Simulation summary

formula & space group & case & method & remark & result \\
\hline
RhCo & P-6m2 & +2% biaxial strain in the (0001) plane & rev-vdW-DF2 & - & magnetization M 1.22 μB/atom \\
orthorhombic MnFeCo₃Ni₃ & Pmm2, orthorhombic & - & PBEsol & - & DOS near E_F (about ±0.2 eV) 1.226 states/eV per atom; spin polarization near the Fermi level -2.62 %; max. atomic spin moment m_s 2.582 Bohr magnetons \\
BaAlBO3F2 & P-62c & -1.5% uniaxial strain along [0001] & PBEsol & - & average electron effective mass 0.45 mₑ \\
tetragonal Pb₂CoHgO₄ & P4/mmm, tetragonal & - & rVV10 & - & mean atomic volume 17.1 Å3/atom \\
trigonal LaAgZnAs₂ & P3m1, trigonal & +5.4% shear deformation between [11̄00] and [0001] & GW (G0W0 from PBE) & - & calculated bandgap energy 0.42 eV \\
Sn9Si7 & Cm & +1.2% biaxial strain in the (001) plane & PBEsol & - & E(ε) − E(0) 2.067 meV per atom; ⟨σ_∥⟩ (tension positive) 1.024 GPa \\
trigonal In₅GaSe₅S & P3m1, trigonal & - & r²SCAN+D3(BJ) & doubtful: it includes the strain energy of another functional's geometry & ΔE_f -0.67 eV/atom \\
MnPO4 & Cmcm & +2% biaxial strain in the (001) plane, other dimensions held & PBE & - & DOS near E_F (about ±0.4 eV) 0.133 states/eV per atom; spin polarization near the Fermi level 99.97 %; max. atomic spin moment m_s 3.687 Bohr magnetons; E(ε) − E(0) 6.420 meV per atom; ⟨σ_∥⟩ (tension positive) 4.942 GPa \\